First-principles data

When the dissociative attachment process e + WSCl2 → S⁻ + WCl2 in the gas phase is calculated with r2SCAN-D4//ωB97X-D3(BJ) (remark: not checked against measurements; a ground state's spin is unsure), the thermochemical threshold Eth(0 K) is 3.61 eV.
We ran CCSD(T)//ωB97X-D3(BJ) on the gas-phase dissociative electron attachment e⁻ + MoCl(OMe) → MoCl + OCH3⁻ (remark: not checked against measurements) and found that its thermochemical threshold Eth(0 K) is 2.12 eV.
When the gas-phase dissociative ionization e⁻ + SnH3Et → SnH3 + C2H5⁺ + 2 e⁻ is calculated with ωB97M-V//ωB97X-D3(BJ) (remark: not checked against measurements), the thermochemical threshold Eth(0 K) is 10.72 eV.
We ran CCSD(T)//ωB97X-D3(BJ) on the gas-phase dissociative electron attachment e⁻ + ZnHMe → ZnH + CH3⁻ (remark: not checked against measurements) and found that its thermochemical threshold Eth(0 K) is 3.18 eV.
When electron-impact cracking of RhOF2 gas to RhF2⁺ + O + 2e⁻ is calculated with CCSD(T)//ωB97X-D3(BJ) (remark: not checked against measurements; some of this molecule's thresholds have a large triples correction), the thermochemical threshold Eth(0 K) is 14.09 eV.
When the gas-phase dissociative electron attachment e⁻ + TaCl4(OMe) → TaCl4⁻ + OCH3 is calculated with r2SCAN-D4//ωB97X-D3(BJ) (remark: not checked against measurements; a ground state's spin is unsure), the thermochemical threshold Eth(0 K) is 2.32 eV.
We ran ωB97M-V//ωB97X-D3(BJ) on the gas-phase ion-pair formation e⁻ + Ru(PhEt)(chd) → Ru(chd)⁻ + PhEt⁺ + e⁻ (PhEt: ethylbenzene, chd: 1,3-cyclohexadiene) (remark: not checked against measurements) and found that its thermochemical threshold Eth(0 K) is 11.45 eV.
When the gas-phase dissociative electron attachment e⁻ + SiFClBr → SiFCl + Br⁻ is calculated with ωB97M-V//ωB97X-D3(BJ) (remark: not checked against measurements), the thermochemical threshold Eth(0 K) is -1.40 eV.
When the gas-phase dissociative electron attachment e⁻ + MeNHNH2 → CH3NNH2⁻ + H (parent molecule: methylhydrazine) is calculated with B2GP-PLYP-D3(BJ)//ωB97X-D3(BJ) (remark: not checked against measurements), the thermochemical threshold Eth(0 K) is 3.38 eV.
When the gas-phase dissociative ionization e⁻ + NHMe → CH2=NH⁺ + H + 2 e⁻ (parent molecule: methylaminyl radical) is calculated with B2GP-PLYP-D3(BJ)//ωB97X-D3(BJ) (remark: not checked against measurements), the thermochemical threshold Eth(0 K) is 11.12 eV.
We ran B2GP-PLYP-D3(BJ)//ωB97X-D3(BJ) on the gas-phase dissociative ionization e⁻ + Ni(OH)(Me-amd) → Ni(Me-amd)⁺ + OH + 2 e⁻ (Me-amd: N,N'-dimethylacetamidinato) (remark: not checked against measurements) and found that its thermochemical threshold Eth(0 K) is 9.90 eV.
When the gas-phase dissociative ionization e⁻ + ZrCl3(SMe) → ZrCl2(SMe) + Cl⁺ + 2 e⁻ is calculated with PBE0-D3(BJ)//ωB97X-D3(BJ) (remark: not checked against measurements), the thermochemical threshold Eth(0 K) is 17.93 eV.
We ran r2SCAN-D4//ωB97X-D3(BJ) on the gas-phase dissociative electron attachment e⁻ + Cu(NH2)(acac) → Cu(NH2)⁻ + acac (acac: acetylacetonato) (remark: not checked against measurements) and found that its thermochemical threshold Eth(0 K) is 2.79 eV.
When the ionizing collision of an electron with a free ZrClBr3 molecule producing ZrBr3 + Cl⁺ + 2e is calculated with CCSD(T)//ωB97X-D3(BJ) (remark: not checked against measurements), the thermochemical threshold Eth(0 K) is 17.77 eV.
When F⁻ formation from gaseous TiF3(NH2) by electron-induced ion-pair dissociation, leaving TiF2(NH2)⁺ is calculated with PBE0-D3(BJ)//ωB97X-D3(BJ) (remark: not checked against measurements), the thermochemical threshold Eth(0 K) is 10.54 eV.
We ran PBE0-D3(BJ)//ωB97X-D3(BJ) on the dissociative attachment process e + HfF2Cl2 → F⁻ + HfFCl2 in the gas phase (remark: not checked against measurements) and found that its thermochemical threshold Eth(0 K) is 3.51 eV.
We ran r2SCAN-D4//ωB97X-D3(BJ) on the gas-phase ion-pair formation e⁻ + MgH(OMe) → MgH⁺ + OCH3⁻ + e⁻ (remark: not checked against measurements) and found that its thermochemical threshold Eth(0 K) is 9.57 eV.
When the gas-phase ion-pair formation e⁻ + MoCl3(NCMe) → MoCl3⁻ + MeCN⁺ + e⁻ (NCMe: acetonitrile) is calculated with ωB97M-V//ωB97X-D3(BJ) (remark: not checked against measurements), the thermochemical threshold Eth(0 K) is 10.11 eV.
We ran ωB97M-V//ωB97X-D3(BJ) on the gas-phase dissociative ionization e⁻ + SiH(OEt) → Si(OEt) + H⁺ + 2 e⁻ (remark: not checked against measurements) and found that its thermochemical threshold Eth(0 K) is 16.67 eV.
When the gas-phase ion-pair formation e⁻ + n-C3F7OCF=CF2 → CF2OCFCF2⁺ + C2F5⁻ + e⁻ (parent molecule: perfluoro(propyl vinyl ether)) is calculated with r2SCAN-D4//ωB97X-D3(BJ) (remark: not checked against measurements), the thermochemical threshold Eth(0 K) is 9.85 eV.
When the gas-phase electron-impact dissociative ionization MoCl5(SH) + e⁻ → SH⁺ + MoCl5 + 2e⁻ is calculated with B2GP-PLYP-D3(BJ)//ωB97X-D3(BJ) (remark: not checked against measurements), the thermochemical threshold Eth(0 K) is 11.45 eV.
We ran ωB97M-V//ωB97X-D3(BJ) on the gas-phase dissociative ionization e⁻ + MgH(NEtMe) → MgH + NEtMe⁺ (rearranged) + 2 e⁻ (remark: not checked against measurements) and found that its thermochemical threshold Eth(0 K) is 8.20 eV.
When the Cl-loss channel forming ZrCl⁻ in DEA to gaseous ZrCl2 is calculated with B2GP-PLYP-D3(BJ)//ωB97X-D3(BJ) (remark: not checked against measurements; spin-contaminated), the thermochemical threshold Eth(0 K) is 4.37 eV.
When the I-loss channel forming TeI⁻ in DEA to gaseous TeI2 is calculated with PBE0-D3(BJ)//ωB97X-D3(BJ) (remark: not checked against measurements), the thermochemical threshold Eth(0 K) is -0.72 eV.
We ran B2GP-PLYP-D3(BJ)//ωB97X-D3(BJ) on dissociative electron attachment to gas-phase NiBr yielding Br⁻ and Ni (remark: not checked against measurements) and found that its thermochemical threshold Eth(0 K) is 0.15 eV.
When the ionizing collision of an electron with a free RuF(CO)4 molecule producing Ru(CO)4 + F⁺ + 2e is calculated with ωB97M-V//ωB97X-D3(BJ) (remark: not checked against measurements), the thermochemical threshold Eth(0 K) is 21.02 eV.
We ran B2GP-PLYP-D3(BJ)//ωB97X-D3(BJ) on the gas-phase dissociative ionization e⁻ + SeH(OtBu) → SeH + OtBu⁺ (rearranged) + 2 e⁻ (remark: not checked against measurements) and found that its thermochemical threshold Eth(0 K) is 8.03 eV.
We ran r2SCAN-D4//ωB97X-D3(BJ) on the gas-phase dissociative ionization e⁻ + Sn(tBu)(NMe2) → Sn(tBu) + NMe2⁺ + 2 e⁻ (remark: not checked against measurements; a ground state's spin is unsure; the ion is taken intact, though it has a lower isomer) and found that its thermochemical threshold Eth(0 K) is 11.11 eV.
When Br⁻ formation from gaseous SiFBrI by electron-induced ion-pair dissociation, leaving SiFI⁺ is calculated with PBE0-D3(BJ)//ωB97X-D3(BJ) (remark: not checked against measurements), the thermochemical threshold Eth(0 K) is 8.39 eV.
We ran CCSD(T)//ωB97X-D3(BJ) on F⁻ formation from gaseous GaF3 by electron-induced ion-pair dissociation, leaving GaF2⁺ (remark: not checked against measurements) and found that its thermochemical threshold Eth(0 K) is 11.14 eV.
We ran PBE0-D3(BJ)//ωB97X-D3(BJ) on the gas-phase dissociative electron attachment e⁻ + Ni(acac)2 → Ni(acac)⁻ + acac (acac: acetylacetonato) (remark: not checked against measurements; a ground state's spin is unsure) and found that its thermochemical threshold Eth(0 K) is 3.38 eV.
We ran PBE0-D3(BJ)//ωB97X-D3(BJ) on the gas-phase dissociative ionization e⁻ + ZrCl3(OMe) → ZrCl3⁺ + OCH3 + 2 e⁻ (remark: not checked against measurements) and found that its thermochemical threshold Eth(0 K) is 12.63 eV.